W-Pt compound W3Pt [No. 223], on the lattice of V3Pt by HSE06 -> G_VRH 169.4 GPa, Young's modulus E in the Hill approximation 462.9 GPa, elastic stiffness constant C11 1051 GPa, elastic stiffness constant C12 341.8 GPa, elastic stiffness constant C44 98.07 GPa, ν (Hill average) 0.367
Sr-Zn compound Sr3Zn [No. 123], +1% biaxial strain in the (001) plane by r²SCAN -> mean atomic volume 42.3 Å³/atom
Ta-V-Mn-Co compound Ta3VMn4Co8 [No. 221], +1% biaxial strain in the (111) plane by PBEsol+DMFT -> maximum PM-phase persistent d-shell moment 3.440 μB, largest instantaneous d-electron local moment 3.619 μB
BaNiSnGe2 (barium nickel tin germanide) [No. 107] by SevenNet-l3i5 (machine-learned potential) -> B0 61 GPa